Formula; Space group; Method; Colour CIELAB (L*); Colour CIELAB (a*); Colour CIELAB (b*); Colour CIELAB (C*)
AlAg2Ca6; Fmmm; r²SCAN; 88; -4; 22; 22
In4YSr3; P4/mmm; r²SCAN; 81; 3; -2; 3